- AlAs2Ga2P (I-4m2, No. 119), zinc on the aluminum site (Zn_Al), sublattice concentration 1/5: GGA-PBEsol cell length a 3.955 Å, unit cell dimension c 16.73 Å, average distance from the impurity site to the 4 nearest atoms 2.416 Å, change in cell volume per atom -0.284 %
- GeFe2O4 (I41/amd), In substituting for Ge, 1 in 4: GGA-PBEsol cell length a 5.955 Å, unit cell dimension c 8.440 Å, average distance from the impurity site to the 4 nearest atoms 2.043 Å, change in cell volume per atom 3.104 %
- Pb4Se3SnTe2 (Cm, No. 8), iodine on the tellurium site (I_Te) (site 2 of 2), sublattice concentration 1/6: GGA-PBE cell length a 7.728 Å, lattice parameter b 4.424 Å, unit cell dimension c 18.86 Å, average distance from the impurity site to the 6 nearest atoms 3.430 Å, change in cell volume per atom 0.959 %
- zinc-blende GaP (F-43m, No. 216), indium on the gallium site (In_Ga), sublattice concentration 1/16: GGA-PBE cell length a 5.532 Å, average distance from the impurity site to the 4 nearest atoms 2.530 Å, change in cell volume per atom 1.564 %
- Pt (Fm-3m): GGA-PBEsol cell length a 3.918 Å, calculated density 21.55 g/cm^3, mean NN distance 2.770 Å, mean separation ⟨d⟩ between platinum and its 12 closest neighbors 2.770 Å [expt.: a = 3.92 Å (cubic), density = 21.45 g/cm³ (native platinum)]
- Pd-Au-Sn compound Pd2AuSn2 (P3m1, No. 156): GGA-PBEsol cell length a 4.442 Å, unit cell dimension c 5.609 Å, calculated density 11.21 g/cm^3, mean NN distance 2.688 Å, shortest interatomic contact 2.608 Å
- WC-type NNb, carbon on the nitrogen site (C_N), doped at 1 in 27, biaxially strained by -0.5% in the (0001) plane: GGA-PBE cell length a 2.945 Å, unit cell dimension c 2.887 Å, average distance from the impurity site to the 6 nearest atoms 2.229 Å, change in cell volume per atom -0.038 %
- SSeSn3Te (P3m1, No. 156): r²SCAN cell length a 4.274 Å, unit cell dimension c 10.80 Å